DFT results

Q: What does LAK on r²SCAN geometries give for an O atom (bonded to 2 In and 2 Zn; 1.79 Å from the defect) at interstitial H (charge +1; as a hydroxyl; nearest metals Zn at 2.4 Å, In at 2.8 Å, Zn at 2.8 Å, Zn at 2.8 Å and In at 2.9 Å) in indium zinc oxide (amorphous, 1 In per 5 Zn) (remark: such values missed their lab check; a learned potential made the glass; includes a lasting rearrangement of the glass)?
A: The ¹⁷O quadrupole coupling C_Q (eQV_zz/h) is 2.80 MHz.

Q: What does LDA on r²SCAN+rVV10 geometries give for a vacuum-separated HfO$_2$ (101) slab containing 6 cation planes and constructed from the tetragonal structure (space group P42/nmc) (indexed on a 3.6 × 3.6 × 5.2 Å cell, bare, doped with 1 Al for Hf and 1 interstitial H per 45 Å² cell, dopants in the outermost cation layer) (remark: not checked against measurements; includes the doped film's leaving its phase)?
A: The E$_{sol}$ (from α-Al2O3 and H$_2$O, releasing m-HfO$_2$) is -0.729 eV per Al and the dopant-induced shift in the vacuum-level step ΔE$_{vac}$ (dopant side minus far side) is -2.57 eV.

Q: What does optB88-vdW//rev-vdW-DF2 give for CHCC adsorbed on the Si-terminated NbSi$_2$(10-12) surface (remark: the same calculation in rev-vdW-DF2 missed its lab check; the surface itself rearranges)?
A: The ΔE$_{form}$ (ref. CH$_4$(g) and H$_2$(g)) is 3.51 eV.

Task: estimate the DD-r²SCAN result for Ag on Si's site in zinc-blende SiGe (F-43m) (an ordered alloy, in its lowest form at each charge) (remark: the spin is unsure; not checked against measurements).
Answer: trap level E$_t$ − E$_v$ (0/−) 0.50 eV, d(E$_T$ − E$_V$)/dp, 0/-1 level -1 meV/GPa and pressure coefficient of E$_C$ − ε(0/-1) -16 meV/GPa

Q: What does scalar-relativistic r²SCAN give for an isolated pair of neutral Ne and Na atoms (lowest electronic state found, classical scattering by the repulsive part of the potential, Na striking Ne at rest, by laboratory energy) (remark: not checked against measurements)?
A: The −(1/N)(dE/dx)_n at E = 214 eV is 241 eV Å², the −(1/N)(dE/dx)_n at E = 642 eV is 336 eV Å², the −(1/N)(dE/dx)_n at E = 2139 eV is 466 eV Å² and the −(1/N)(dE/dx)_n at E = 6418 eV is 550 eV Å².

Task: estimate the ωB97M-V//ωB97X-D3(BJ) result for gaseous CFBrI2 (name: bromofluorodiiodomethane).
Answer: I 5p contribution to the orbital occupied by the extra electron at the optimized anion geometry 52 %, C 2s contribution to the orbital occupied by the extra electron at the optimized anion geometry 18 %, C 2p contribution to the orbital occupied by the extra electron at the optimized anion geometry 14 %, Br 4p contribution to the orbital occupied by the extra electron at the optimized anion geometry 8 % and root-mean-square (RMS) radius of the orbital occupied by the extra electron in the geometry-optimized anion 2.4 Å

Task: estimate the PBEsol on HSE06 geometries result for an O vacancy (charge 0; 1.3 Å into the amorphous SiO2 from the Si/SiO2 interface at the channel's lower face; nearest its centre are Si at 1.5 Å, Si at 1.5 Å and O at 2.5 Å) in a stack of (001) silicon with HfO$_2$ over an interlayer of SiO$_2$ (remark: atoms' shifts narrowly missed their lab check; one small model of the interface).
Answer: initial-state O 1s BE with the defect minus that without it, for one atom 4.0 Å from the defect center -0.02 eV and defect-induced initial-state Si 2p binding-energy shift averaged over 2 atoms 4.1 Å from the defect center -0.04 eV

Task: estimate the r2SCAN meta-GGA result for an In atom (bonded to 6 O; to 5 O without the defect; 2.73 Å from the defect) at an O vacancy holding two H (charge 0; as one H on metal and a hydroxyl; the missing O was bonded to 3 In; nearest metals In at 2.0 Å, In at 2.1 Å, In at 2.3 Å, Zn at 3.0 Å and Zn at 3.2 Å) in InGaZnO$_4$ in the amorphous phase (remark: not checked against measurements; a learned potential made the glass; it may ionize in a larger cell; includes a lasting rearrangement of the glass; with the core hole its sign may differ).
Answer: initial-state In 1s core-level binding energy shift relative to the In average in the defect-free film 0.33 eV and initial-state In 1s core-level binding energy shift relative to the same atom in the defect-free structure 0.18 eV

Task: estimate the r²SCAN+rVV10 result for one Cl2 molecule in densified amorphous SiO2 (remark: not checked against measurements; the glass is a bond-switching model; for the intact gas, which may also react with the glass; in some cells a lower path may be missing).
Answer: activation energy for permeation, from the gas phase to the top of the easiest path through the glass (median of 5 cells) 3.25 eV, median ZPE-corrected permeation barrier over 5 cells, from the free gas to the highest point of the easiest path through the amorphous network 3.30 eV, migration barrier from the lowest-energy site to the highest saddle point on the most favorable path through the glass, median across 5 simulation cells 2.99 eV and zero-point-corrected migration barrier (maximum along the most favorable pathway through the glass, referenced to the deepest site, median of 5 simulation cells) 3.00 eV

Q: What does HSE06 hybrid DFT give for an O atom (bonded to 1 Si at 1.69 Å and 2 Hf at 2.06 to 2.15 Å; 1.9 Å from the defect's centre; 0.2 Å into the monoclinic HfO2 from the interface) at an O vacancy (charge 0; 0.2 Å into the monoclinic HfO2 from the interface) in a stack of monoclinic HfO2(001) on amorphous SiO2 (remark: one small model of the interface)?
A: The IAO-derived net atomic charge q(O) in the ground state is -0.82 e.

Q: What does harmonic transition-state theory on rev-vdW-DF2 give for AlH(CH$_3$)$_2$* → AlH(CH$_3$)* + CH$_3$* on Ru-precovered, Al-terminated RuAl(100) (22.3 Ru/nm²) (1.07 nm² cell) (remark: this method missed its lab check on clean surfaces' barriers; a bond is so stretched that an adsorbate may be little more than its pieces; the program warned about an electronic state; an adsorbed state may be short-lived; it may split as it lands; the barrier may be far too high, as the path may not begin at the reactant's lowest pose; the layer is metastable; may be too fast, as any rise to the separated fragments isn't counted; further bonds break past the saddle)?
A: The log10 of the rate constant of the forward reaction in s⁻¹ at 200 °C is 9.9, the log10 of the rate constant of the forward reaction in s⁻¹ at 300 °C is 10.5 and the log10 of the rate constant of the forward reaction in s⁻¹ at 400 °C is 10.8.

Q: What does ωB97M-V//r²SCAN+rVV10 give for the reaction MoOF4 → MoOF3* + F* on amorphous HfO2 with 6.7 OH per nm² (1.19 nm² cell) (remark: r2SCAN+rVV10 missed its lab check on barriers; a higher saddle may lie on the way; includes a rearrangement of the surface; one patch of a glass that a learned potential made; other bonds change too; the adsorbed molecule has a nearly broken bond)?
A: The activation barrier from the adsorbed state is 0.92 eV.

Task: estimate the LAK + Boltzmann transport result for (010) surface of MnP-type PtSi after random deposition of 15.0 O atoms per nm² and annealing (mean of 2 samples, 134 Å² surface cell) (remark: the same calculation in r2SCAN missed its lab check on pure metals).
Answer: 1 − p, with p the Fuchs specularity parameter (0 for specular reflection) 0.769, excess resistivity × film thickness per surface, thick-film limit, mean over current directions 22.02 μΩ cm nm, Δρ·d per surface, thick-film limit, I ∥ [100] 20.63 μΩ cm nm and Δρ·d per surface, thick-film limit, I ∥ [001] 23.41 μΩ cm nm

Q: What does scalar-relativistic Hartree-Fock give for a pair of neutral Ni and Ga atoms in vacuum (lowest electronic state found, relative to the separate atoms) (remark: not checked against measurements)?
A: The interaction potential at an internuclear distance of 1.2 Å is 39.17 eV, the interaction potential at an internuclear distance of 1.3 Å is 25.66 eV, the interaction potential at an internuclear distance of 1.4 Å is 16.87 eV, the interaction potential at an internuclear distance of 1.5 Å is 11.27 eV, the interaction potential at an internuclear distance of 1.6 Å is 7.700 eV and the interaction potential at an internuclear distance of 1.8 Å is 3.906 eV.

Task: estimate the LAK on r²SCAN geometries result for an O atom (bonded to 2 Ga and 2 Zn; 2.83 Å from the defect) at interstitial H (charge -1; as H on metal; nearest metals Ga at 1.6 Å, Zn at 1.9 Å, Ga at 2.5 Å, Zn at 3.2 Å and Zn at 3.5 Å) in amorphous indium gallium zinc oxide with an atomic ratio of In:Ga:Zn = 1:3:6 (remark: such values missed their lab check; a learned potential made the glass; usually not the lowest form at this charge; the sign means little, as η is near 1).
Answer: ¹⁷O quadrupole coupling C_Q (eQV_zz/h) 2.54 MHz

Q: What does PBEsol on r²SCAN+rVV10 geometries give for a shorted capacitor of polar (Pca21) Hf0.5Zr0.5O2 (001) between Al(111) electrodes (8 cation planes thick, ordered alloy, fcc Al strained to fit the film, abrupt single-domain model, polarization counted from cubic fluorite) (remark: not checked against measurements; the electrode is strained by up to 6.9%)?
A: The out-of-plane E-field in the film (negative if depolarizing) is 0.1 MV/cm.